Formula & Case & Theory & Remark & Result \\
\hline
CH$_{3}$CH$_{2}$CH$_{2}$CH(ads) → CH$_{3}$CH$_{2}$CH$_{2}$C(ads) + H(ads) on the Mo(110) surface & - & r2SCAN+rVV10//rev-vdW-DF2 & the same calculation in rev-vdW-DF2 missed its lab check & transition-state energy relative to the adsorbed reactant 0.28 eV \\
decomposition of surface-bound H$_{2}$O to surface-bound OH and H on Rh(111) with 9.9 coadsorbed CO per nm² & slab cell with a surface area of 1.01 nm² & RPBE//rev-vdW-DF2 & - & transition-state energy relative to the adsorbed reactant 1.58 eV; reverse activation barrier from the separately adsorbed products 0.74 eV; transition-state level on the energy profile, with the gas-phase reactant as zero 1.60 eV; TS energy shift, covered minus clean surface, gas-referenced 0.67 eV \\
reaction Ru(CH3C(O)CHC(CH2)O)(acac)(CO)2* → Ru(acac)(CO)2* + CH3C(O)CHC(CH2)O* on Ru(10-11) & acac: acetylacetonate & RPBE//rev-vdW-DF2 & close to its periodic image, so may depend on the cell's size & transition-state energy relative to the adsorbed reactant 1.13 eV \\
the reaction cyclo[CH2CH2CH2CH2CH2CH]* → cyclo[CH2CH2CH2CH2CHCH]* + H* on Ir(211) & - & rev-vdW-DF2 & this method missed its lab check & transition-state energy relative to the adsorbed reactant 0.26 eV \\